First-principles data

ωB97M-V//ωB97X-D3(BJ) predicts that the gas-phase dissociative ionization e⁻ + MgCp(iPr) → Mg(iPr) + Cp⁺ + 2 e⁻ (remark: not checked against measurements) has a 0 K thermochemical threshold energy of 11.91 eV.